Calculated properties

| formula | case | method | remark | d_avg of the bonds involved in the stretching mode [Å] |
|---|---|---|---|---|
| α-cristobalite SiO2(101) with a single-silanol density of 4.9 nm⁻² | band of the Hf-O stretch of O bonded to B and Hf (one mode per cell) at the reacting site after the step B-O-H* + HfCl4 → B-O-HfCl3* + HCl (earlier: BCl3 binds at O-H and loses Cl as HCl, then H2O replaces the grafted group's Cl with OH, releasing HCl (twice)), 1.6 nm² cell | rev-vdW-DF2 | the product may have lower forms | 2.068 |
| β-Si3N4(0001) with 6.0 NH2 and 6.0 NH per nm² | band of the symmetric N-H stretch of weakly hydrogen-bonded NH2 bonded to Hf and Si (one mode per cell) at the reacting site after the step N-H* + Hf(NMe2)4 → N-Hf(NMe2)3* + HNMe2, 1.5 nm² cell | rev-vdW-DF2 | the product may have lower forms | 1.027 |